Computed values

Mo5Nb7 [Cmmm, orthorhombic] by r²SCAN => unit-cell parameter a 6.482 Å, b-axis lattice constant 19.43 Å, c 3.221 Å
CdS2Se4Zn5 [P3m1, trigonal], selenium-site phosphorus (site 1 of 4), sublattice concentration 1/12 by r²SCAN => unit-cell parameter a 3.983 Å, c 19.59 Å, mean distance between the dopant and its 4 nearest neighbours 2.311 Å, atomic volume change ΔΩ/Ω0 -0.801 %
In3Pd12Sb [P4/mmm, tetragonal] by r²SCAN => unit-cell parameter a 3.996 Å, c 16.07 Å
Ta3S5 [P1], Cl substituting for S (site 10 of 10), 10% Cl by r²SCAN => unit-cell parameter a 5.759 Å, b-axis lattice constant 7.306 Å, c 7.955 Å, mean distance between the dopant and its 3 nearest neighbours 2.541 Å, atomic volume change ΔΩ/Ω0 1.788 %
Mo3Se4 [R-3, rhombohedral] by r²SCAN => unit-cell parameter a 9.771 Å, c 11.35 Å; vs experiment: a = 9.54, c = 11.21 Å
CaF5Pd [C2/c, monoclinic], fluorine-site oxygen (site 1 of 3), 5% O-doped by r²SCAN => unit-cell parameter a 8.919 Å, b-axis lattice constant 6.515 Å, c 7.668 Å
La2Sb2Y [P4/mbm, tetragonal] by r²SCAN => unit-cell parameter a 8.471 Å, c 4.444 Å
As2GaSe3Y6 [C2/m, monoclinic] by r²SCAN => unit-cell parameter a 18.01 Å, b-axis lattice constant 4.069 Å, c 8.309 Å
Pt3S2Se2Te2 [C2/m] by r2SCAN+D3(BJ) => unit-cell parameter a 12.59 Å, b-axis lattice constant 3.759 Å, c 8.723 Å
Ba2BiTaO6 [C2/m], V substituting for Bi, 1 in 4 by HSE => unit-cell parameter a 10.42 Å, b-axis lattice constant 5.980 Å, c 6.038 Å, mean distance between the dopant and its 6 nearest neighbours 2.121 Å, atomic volume change ΔΩ/Ω0 -2.933 %
Al3Mn4 [I4/mmm, tetragonal] by GGA-PBEsol => unit-cell parameter a 2.813 Å, c 20.72 Å, crystallographic density Dx 6.091 g cm⁻³, mean NN distance 2.419 Å, shortest nearest-neighbor distance 2.392 Å
Cu8In3Sn [Cm] by r²SCAN => unit-cell parameter a 8.687 Å, b-axis lattice constant 5.015 Å, c 8.626 Å